Mo3 Ti2 (space group R-3m, no. 166) by r2SCAN+rVV10 → density of states within about 0.4 eV of the Fermi level 0.969 states/eV per atom
Mo1 Pt5 V4(110) surface (space group P4/mmm, no. 123), 7.6 Å film by HSE06 (remark: doubtful: it includes the strain energy of another functional's geometry) → surface energy 2.88 J/m²